Simulation summary

At the r2SCAN level, the Li2Ag4In3(11-3) surface (C2/m) shows a surface energy σ of 0.7 J/m².
At the r2SCAN level, V5Ga2B2C (R-3m) shows a formation energy from the elements of -0.5 eV/atom.